DFT results

| Crystal | Space group | Method | Result | experiment |
|---|---|---|---|---|
| zinc blende MgS | - | r2SCAN | energy of formation -1.65 eV per atom | MgS (Fm-3m): formation enthalpy -346 kJ/mol (298.15 K) |
| trigonal NiHfSe2 | P3m1 | r²SCAN+rVV10 | volume 19.0 Å³ per atom | - |
| cubic NaLaIrH6 | F-43m | r2SCAN | highest vibration at Γ, without the longitudinal shift 1832 cm⁻¹; lowest optical vibration 124 cm⁻¹; frequency of H in step with its own copies 1144 cm⁻¹ | - |
| hexagonal Cs2TiGe3O9 | P-6c2 | r²SCAN+rVV10 | net moment 0.00 μB per atom | - |